Computed values

Formula & Case & Theory & Remark & Result \\
\hline
amorphous SiN:H network in which H makes up 20% of the atoms (Si$_{44}$N$_{62}$H$_{26}$ cell) & one CH4 molecule, bottleneck geometry for a single cell: centre to nearest atom of the empty glass 0.89 Å, ring composition 6 Si and 6 N, shortest guest–glass separation H···N 1.86 Å & r2SCAN on r2SCAN+rVV10 geometries & not checked against measurements; the glass is a bond-switching model & activation energy for permeation, from the gas phase to the top of the easiest path through the glass 4.85 eV; migration barrier from the lowest-energy site to the highest saddle point on the most favorable path through the glass 5.02 eV \\
gaseous MoCp(CO)3 & name: tricarbonyl(cyclopentadienyl)molybdenum & ωB97M-V//ωB97X-D3(BJ) & spin-contaminated & Mo 4d weight in the hole orbital created by vertical ionization 58 %; C 2p weight in the hole orbital created by vertical ionization 24 %; O 2p weight in the hole orbital created by vertical ionization 13 %; rms radius of the orbital vacated by ionization without geometry relaxation 1.8 Å \\
amorphous mixed oxide of indium, gallium and zinc in the atomic proportions 2:2:1 & O atom (bonded to 2 Ga and 1 Zn; 3.75 Å from the defect) at interstitial H (charge -1; as H on metal; nearest metals Zn at 1.9 Å, In at 1.9 Å, In at 2.1 Å, In at 3.2 Å and In at 3.3 Å) & r²SCAN & not checked against measurements; a learned potential made the glass; usually not the lowest form at this charge; without the cell's charged background, about 0.2 eV higher per unit of positive charge; with the core hole its sign may differ & initial-state ΔBE(O 1s) vs. the O mean in the defect-free film -0.36 eV; initial-state O 1s core-level binding energy shift relative to the same atom in the defect-free structure 0.03 eV \\
Cl-covered monoclinic HfO$_2$($\bar{1}$11), 9.2 Cl atoms/nm² & reaction Hf* + TMEDA(g) → Hf(TMEDA)* (TMEDA = tetramethylethylenediamine) at a top Hf atom (originally bonded to 4 O and 3 Cl), 1.31 nm² surface cell & r2SCAN+rVV10 & not checked against measurements; includes the strain of a crowded layer; may include a rearrangement of the surface & ΔE$_{rxn}$ for the ligand-uptake step -1.88 eV \\
gaseous RuOF4 & name: tetrafluorooxoruthenium & ωB97M-V//ωB97X-D3(BJ) & - & electronic energy of the triplet state with respect to the singlet state 0.45 eV \\
gaseous Zr(MeCp)Me & name: methyl(methylcyclopentadienyl)zirconium & PBE0-D3(BJ)//ωB97X-D3(BJ) & the singlet is spin-contaminated, so the true gap is probably about twice this & electronic energy of the singlet state with respect to the triplet state 0.14 eV \\
the reaction CH2NH2* → CH2NH* + H* on Ni/Si-terminated NiSi(111) & - & rev-vdW-DF2 & - & nitrogen-hydrogen distance in the activated complex (bond being broken) 1.46 Å; magnitude of the TS imaginary frequency with the slab atoms held fixed 1217 cm⁻¹; transition-state net Bader charge of the adsorbate -1.21 e; zero-point energy contribution to the forward activation barrier -0.19 eV \\
Si(001)-2×1 with all other surface sites capped by H & band of the Si-Si stretch of SiH2 bonded to Cl and Si (mixed with the motion of the slab's own bonds; one mode per cell) at the reacting site after the step SiH2Cl2(g) → SiH2Cl* + Cl* (at the two atoms of one dimer (bare Si and bare Si)), cell area 2.4 nm² & PBEsol & the product may have lower forms & ω$_{harm}$ 451 cm⁻¹ \\